Calculated properties

At the PBEsol level, MgCdZn3S5 in R3m shows a formation energy from the elements of -0.9 eV per atom.
At the r2SCAN+SOC level, TiMo4AlC2 in P-6m2 shows a formation energy from the elements of -0.2 eV per atom.
At the r²SCAN level, MgV2Br6 in C2/m (remark: not the ground state; doubtful: it includes the strain energy of another functional's geometry) shows a formation energy from the elements of -1.6 eV per atom.
At the LDA level, Y2PtAl3 in R-3m shows a formation energy from the elements of -0.8 eV per atom.
According to r²SCAN, Ba2MgO3 in Immm has a formation energy from the elements of -2.6 eV per atom.
At the r²SCAN level, CuAsTe in Pmn21 shows a formation energy from the elements of 0.1 eV per atom.
According to r²SCAN, Co3InAl2 in P4/mmm has a formation energy from the elements of -0.3 eV per atom.
According to PET-OMAD-S (machine-learned potential), SrMg5N2Sb2 in I4/mmm has a formation energy from the elements of -0.7 eV per atom.
According to LDA, MgAu2Al in Fm-3m has a formation energy from the elements of -0.6 eV per atom.
At the optB86b-vdW level, BaPtSn2Si in I4mm shows a formation energy from the elements of -0.7 eV per atom.
At the r2SCAN+D3(BJ) level, Hf2NbTe2 in I4/mmm shows a formation energy from the elements of -0.7 eV per atom.
According to r²SCAN, InGa5P6 in Pmm2 has a formation energy from the elements of -0.5 eV per atom.